{"formula": "rhombohedral HgCrCl3", "sg": "R-3", "xc": "r2SCAN+U+rVV10", "Cr–Cl nearest-neighbor distance [angstrom]": 2.35, "dNN(Hg–Hg) [angstrom]": 3.43}